Computed values

* the gas-phase dissociative electron attachment e⁻ + Mg(NH2)2 → Mg(NH2) + NH2⁻: CCSD(T)//ωB97X-D3(BJ) (remark: not checked against measurements) 0 K thermochemical limit for the reaction 2.91 eV
* Ti (space group P6_3/mmc), Pd on Ti's site at the I2 stacking fault on (0001): r²SCAN (remark: not checked against measurements; this method probably overstates the magnetism) ΔE_seg (site adjacent to the fault plane, nearest position, negative = segregation favored) -0.181 eV, segregation energy at the lowest-energy site near the fault (negative = bound) -0.204 eV
* NH2* → NH* + H* on Ir(111) precovered with 7.8 × 10¹⁴ NH cm⁻², periodic surface cell of 1.03 square nanometres: harmonic transition-state theory on r2SCAN+rVV10//rev-vdW-DF2 (remark: the same calculation in rev-vdW-DF2 missed its lab check on clean surfaces' barriers; the barrier may be far too high, as the path may not begin at the reactant's lowest pose; the layer rearranges into a higher form than its reference, and a lower one may exist; the barrier may be too low, as DFT didn't follow the whole path) log10 k_fwd (s⁻¹) at 200 °C -4.4, log10 k_fwd (s⁻¹) at 300 °C -1.4, log10 k_fwd (s⁻¹) at 400 °C 0.7, log10 of the reverse rate coefficient in s⁻¹ per surface site at 300 °C, for unit coverages of the reacting species 0.1
* pyridine adsorbed on Si(111), with one CH3 on each top Si atom, intact molecule, surface coverage 0.87 nm^-2: RPBE-D3//r2SCAN+rVV10 (remark: not checked against measurements) ΔE_ads (negative means binding) -0.31 eV
* rock-salt MgO with 1 Be for Mg in 16 formula units, (001) film at 0% biaxial strain, space group R3m, pseudocubic axes a ≤ b: r2SCAN+rVV10 (remark: this method missed its lab check; r2SCAN+rVV10 missed a lab check of how strain shifts anatase's soft mode) a-axis soft-mode frequency 414 cm^-1, soft phonon frequency for polarization along b 414 cm^-1, soft-mode frequency ω_s in the c direction 414 cm^-1, soft-mode share of the a-axis lattice permittivity 0.20, soft-mode fraction of the ionic dielectric constant along b 0.20, fractional soft-mode contribution to ε_ion along c 0.26
* Ir_3 on clean rutile TiO2(110), not reacted with the substrate: GGA-PBEsol (remark: the same calculation in r2SCAN+rVV10 missed its lab check; depends on the slab's thickness) energy of the heaped or upright form less the flat-lying form 0.19 eV
* Ru(0001)-(2×2) with 0.25 ML of O in hcp sites, Pt atom (in C8H13Pt; bonded to 7 C, and to 2 Ru of the surface) of the adsorbed product of the step Pt(MeCp)Me3 → Pt(MeCp)Me2* + Me*, surface coverage 0.99 nm⁻²: r2SCAN+rVV10 (remark: the product may have lower forms) Pt-C bond length (min) 2.08 Å, longest Pt–C bond length 2.44 Å, shortest Pt(adsorbate)–Ru(surface) bond length 2.76 Å, longest Pt–Ru(surf) bond length 2.79 Å, height above the topmost non-hydrogen atom of the adsorbate-free surface 1.4 Å
* reaction AlCl2(NH2)(g) → AlCl(NH2)(g) + Cl(g): PBE0-D3(BJ)//ωB97X-D3(BJ) (remark: not checked against measurements) BDE(0 K) 4.96 eV
* pair of neutral Ni and Nb atoms in vacuum, lowest-lying state found, central collision (b = 0), energy in the centre-of-mass frame: scalar-relativistic Hartree-Fock (remark: not checked against measurements) classical turning point at 3 eV 1.993 Å, classical turning point at 10 eV 1.614 Å, classical turning point at 30 eV 1.286 Å, classical turning point at 100 eV 1.019 Å, classical turning point at 300 eV 0.803 Å, classical turning point at 1000 eV 0.602 Å
* InGaZnO4 in the amorphous state, O atom (bonded to 2 Ga and 1 Zn; 3.28 Å from the defect) at an O vacancy (charge 0; the missing O was bonded to 1 In and 2 Ga; nearest metals Ga at 1.6 Å, Ga at 1.8 Å, In at 2.3 Å, Zn at 2.9 Å and Zn at 3.0 Å): HSE06 on r2SCAN geometries (remark: such values missed their lab check; a learned potential made the glass) ¹⁷O quadrupolar coupling constant C_Q 4.82 MHz
* pair of neutral Kr and Ru atoms in vacuum, state: lowest found, energy reference: free atoms: scalar-relativistic MP2 (remark: not checked against measurements) V(r = 1.6 Å) 13.74 eV, V(r = 1.8 Å) 5.606 eV, V(r = 2 Å) 2.414 eV, V(r = 2.4 Å) 0.640 eV, V(r = 2.6 Å) 0.320 eV, V(r = 2.8 Å) 0.147 eV
* clean (2×4)-reconstructed (001) surface of InP with mixed dimers, reaction Si2H6(g) → SiH3* + SiH3* (dissociative adsorption; SiH3 goes to the P atom and SiH3 to the In atom) at the two atoms of one dimer (bare In and bare P), 2.77 nm² simulation cell: rev-vdW-DF2//r2SCAN+rVV10 (remark: r2SCAN+rVV10 missed its lab check on barriers) surface reaction barrier from the adsorbed reactant, E_act 0.96 eV, TS energy vs. separated reactants 0.69 eV, reverse reaction barrier 0.68 eV, overall energy barrier (largest rise from any state to a later one) 0.96 eV
* bare, unpassivated NiSi(010) (space group No. 62, Pnma setting, b shortest), Cl atom (in Cl3Ti; bonded to Ti, and to Ni of the surface) of reacted TiCl4 (split into Cl3Ti (on Ni and Si) and Cl (on Si)), surface coverage 0.89 nm⁻²: r2SCAN on r2SCAN+rVV10 geometries (remark: the thin slab distorts; the surface is metastable, as it has a lower form; other products may be lower) ground-state partial charge on Cl from Bader analysis -0.57 e, final-state Bader charge of Cl, including the core-hole charge -0.03 e, change in adsorbate Bader electron population from the ground state to the core-hole state (overestimates electron transfer) 0.66
* SiCl2SiCl3 on Si-terminated CoSi2(111) with 2.7 Co atoms per nm² preadsorbed, periodic surface cell of 1.12 square nanometres: rev-vdW-DF2 (remark: an adsorbate has partly split) d_min(Si–Co), adsorbate Si to surface Co 2.19 Å, shortest Si(adsorbate)–Si(surface) bond length 2.39 Å, d_min(Cl–Co), adsorbate Cl to surface Co 2.28 Å, r_max(Cl–Si), adsorbate-internal bonds 2.23 Å, silicon–silicon bond length in the adsorbate 2.88 Å
* LaRh3Si2 (space group Imma), r2SCAN structure, axes c < a < b: PBEsol + Boltzmann transport with a constant mean free path (remark: not checked against measurements) transverse orbital magnetoresistance Δρ/ρ at Bλ = 100 T nm (averaged over three axes) 1.7 %, transverse orbital magnetoresistance Δρ/ρ at Bλ = 1000 T nm (averaged over three axes) 71 %, orbital Δρ/ρ (B ∥ I, three-axis average, Bℓ = 100 T nm) 0.55 %, orbital Δρ/ρ (B ∥ I, three-axis average, Bℓ = 1000 T nm) 11 %
* interstitially segregated C at the Σ3 (111)[1-10] STGB in bcc W, one C per 0.17 nm² of grain boundary, 0 K tensile test along the boundary normal without Poisson contraction, 30-site bicrystal, smallest width 4.5 Å, boundary separation 14 Å, strain referenced to the pristine bicrystal length, tensile positive: RPBE (remark: not fully relaxed; a rearranged structure's, as it has already given way in part) σ_n at ε = 27% 28.7 GPa